Simulation summary

rigid-ion Morse (force field) gives Ge2Si3O10 in C2 a shear modulus (Hill average) of 25.83 GPa and a Young's modulus (Hill average) of 68.30 GPa.
MACE-MPA-0 (machine-learned potential) gives CaRuO2S in P4/mmm a shear modulus (Hill average) of 30.76 GPa, a Young's modulus (Hill average) of 82.18 GPa, an elastic constant C11 of 245.9 GPa, an elastic constant C12 of 154.6 GPa, an elastic constant C13 of 40.24 GPa and an elastic constant C33 of 55.01 GPa.
PET-OMat-S (machine-learned potential) gives Pd3Cu3Sb2 in Pmm2 a shear modulus (Hill average) of 34.75 GPa, a Young's modulus (Hill average) of 95.46 GPa, a Poisson's ratio (Hill average) of 0.374, a longitudinal speed of sound in a polycrystal of 4.170 km/s, a transverse speed of sound in a polycrystal of 1.872 km/s and an elastic Debye temperature of 250.7 K.
MACE-MPA-0+D3(BJ) (machine-learned potential) predicts that orthorhombic Lu3NbO7 in Cmcm has a shear modulus (Hill average) of 78.05 GPa and a Young's modulus (Hill average) of 202.2 GPa.
PET-OMAD-S (machine-learned potential) gives monoclinic ordered AlP0.25As0.5Sb0.25 in Cm a shear modulus (Hill average) of 33.92 GPa, a Young's modulus (Hill average) of 86.73 GPa, a Poisson's ratio (Hill average) of 0.278, a Vickers hardness (empirical estimate) of 5.123 GPa, a longitudinal speed of sound in a polycrystal of 5.535 km/s and a transverse speed of sound in a polycrystal of 3.068 km/s.
PBE+U predicts that cubic CsLiCrO4 in F-43m has a shear modulus (Hill average) of 12.43 GPa, a Young's modulus (Hill average) of 33.33 GPa, an elastic constant C11 of 44.02 GPa, an elastic constant C12 of 30.28 GPa and an elastic constant C44 of 18.47 GPa.
Stillinger-Weber (force field) gives monoclinic ordered Hg0.5Zn0.5S0.25Se0.75 in Pm a shear modulus (Hill average) of 25.68 GPa, a Young's modulus (Hill average) of 68.14 GPa, a Poisson's ratio (Hill average) of 0.327, a longitudinal speed of sound in a polycrystal of 3.844 km/s, a transverse speed of sound in a polycrystal of 1.950 km/s and an elastic Debye temperature of 223.7 K.
PET-OMat-S (machine-learned potential) predicts that tetragonal Ba2BiVO6 in P4/mmm has a shear modulus (Hill average) of 69.52 GPa, a Young's modulus (Hill average) of 172.9 GPa, an elastic constant C11 of 227.6 GPa, an elastic constant C12 of 63.67 GPa, an elastic constant C13 of 51.75 GPa and an elastic constant C33 of 223.9 GPa.
SevenNet-l3i5 (machine-learned potential) gives MgZnTe2 in P3m1 a shear modulus (Hill average) of 14.76 GPa, a Young's modulus (Hill average) of 39.15 GPa, an elastic constant C11 of 57.99 GPa, an elastic constant C12 of 29.97 GPa, an elastic constant C13 of 23.61 GPa and an elastic constant C33 of 68.61 GPa.
SevenNet-l3i5 (machine-learned potential) predicts that monoclinic PbCd4S5 in C2/m has a shear modulus (Hill average) of 26.51 GPa, a Young's modulus (Hill average) of 70.10 GPa, a Poisson's ratio (Hill average) of 0.322, a longitudinal speed of sound in a polycrystal of 4.052 km/s, a transverse speed of sound in a polycrystal of 2.075 km/s and an elastic Debye temperature of 246.8 K.
SevenNet-l3i5 (machine-learned potential) gives tetragonal MoHfCN in P4/mmm a shear modulus (Hill average) of 106.9 GPa, a Young's modulus (Hill average) of 284.6 GPa, an elastic constant C11 of 414.0 GPa, an elastic constant C12 of 270.2 GPa, an elastic constant C13 of 141.9 GPa and an elastic constant C33 of 582.6 GPa.
r2SCAN+D3(BJ) gives Rb4GaVF12 in P-3m1 a shear modulus (Hill average) of 12.66 GPa, a Young's modulus (Hill average) of 31.82 GPa, an elastic constant C11 of 53.00 GPa, an elastic constant C12 of 19.46 GPa and an elastic constant C13 of 11.05 GPa.